Calculations on RuO4 adsorbed on a full inhibitor layer of butyltrihydroxysilane (bound by Si(nBu)(OH)3 + H* → SiC4H11O2* + H2O; 2.8 per nm²) on a-SiO₂ (4.1 OH/nm²) (surface cell area 1.45 nm²) with transition-state theory on HSE06-D3(BJ)//r2SCAN+rVV10 (remark: not checked against measurements; one patch of a glass that a learned potential made; the slab has a lower form; with estimated vibrations) yield an Arrhenius activation energy of molecular desorption at 250 °C of 0.37 eV, a log10 k_des (k_des in s⁻¹) for desorption of the intact molecule at 150 °C of 11.0, a log10 k_des (k_des in s⁻¹) for desorption of the intact molecule at 250 °C of 11.9 and a log10 k_des (k_des in s⁻¹) for desorption of the intact molecule at 350 °C of 12.4.